Calculated properties

Compound & Symmetry & Case & Theory & Remark & Formation energy from the elements [eV atom⁻¹] \\
\hline
orthorhombic Al$_3$Ga$_2$As$_4$Sb & Imm2, no. 44 & - & r2SCAN-L & doubtful: it includes the strain energy of another functional's geometry & -0.5 \\
cubic Ga$_2$PbO$_4$ & Fd$\bar{3}$m, no. 227 & - & r2SCAN meta-GGA & - & -1.7 \\
orthorhombic AlPtCa & Pnma, no. 62 & - & r2SCAN meta-GGA & - & -1.0 \\
tetragonal Zn$_2$GeTe$_4$ & I$\bar{4}$2m, no. 121 & - & DFT (PBEsol) & - & -0.2 \\
Ni10InSn5 & Immm & - & PET-OMat-S (machine-learned potential) & - & -0.1 \\
tetragonal InPd$_4$Y$_5$ & P4/mmm, no. 123 & - & HSE06 hybrid DFT & doubtful: it includes the strain energy of another functional's geometry & -0.9 \\
Y5CN4 & R-3m & - & HSE06 hybrid DFT & doubtful: it includes the strain energy of another functional's geometry & -1.4 \\
TaAs & P63/mmc & - & DFT-LDA & doubtful: it includes the strain energy of another functional's geometry & -0.5 \\
monoclinic Sc$_6$GeS$_5$ & C2/m, no. 12 & - & PET-OMat-S (machine-learned potential) & - & -1.7 \\
orthorhombic BiLi$_{12}$Sb$_3$ & Imm2, no. 44 & - & DFT (PBEsol) & - & -0.6 \\
VNi2Al & Fm-3m & - & HSE06 hybrid DFT & doubtful: it includes the strain energy of another functional's geometry & -0.4 \\
trigonal AlZnPd$_4$Zr$_2$ & P$\bar{3}$m1, no. 164 & - & HSE06 hybrid DFT & doubtful: it includes the strain energy of another functional's geometry & -0.9 \\
monoclinic Pt$_2$TiHfSe$_8$ & C2, no. 5 & - & rVV10 & - & -0.7 \\
monoclinic La$_8$AsP$_2$NS$_3$ & C2/m, no. 12 & - & DFT (PBEsol) & - & -1.7 \\
Mg4La3Sc & P4/mmm & - & r2SCAN meta-GGA & - & -0.1 \\
monoclinic Sn$_2$VSe$_6$ & C2/m, no. 12 & ultrathin sheet, 1-layer & r2SCAN+D3(BJ) & - & -0.4 \\
monoclinic TaZr$_2$Se$_5$Te & Cm, no. 8 & - & HSE06+D3(BJ) & - & -1.2 \\
SrCuMnTe3 & P21/m & - & optPBE-vdW & doubtful: it includes the strain energy of another functional's geometry & -0.6 \\
monoclinic SnZrHf$_2$S$_8$ & Pm, no. 6 & - & rev-vdW-DF2 & - & -1.4 \\
Cd10S2Te3Se5 & Pm & - & r2SCAN meta-GGA & - & -0.7 \\
monoclinic SnRhTe & P2$_1$/c, no. 14 & - & vdW-DF3-opt2 & doubtful: it includes the strain energy of another functional's geometry & -0.5 \\
monoclinic V$_2$NiSe$_6$ & C2/m, no. 12 & - & rVV10 & - & -0.5 \\
Sr2SbNO3 & Cmcm & - & DFT (PBEsol) & - & -1.9 \\
rhombohedral Ga$_3$AlMn$_3$YO$_{12}$ & R$\bar{3}$, no. 148 & - & DFT (PBEsol) & not the ground state & -2.2 \\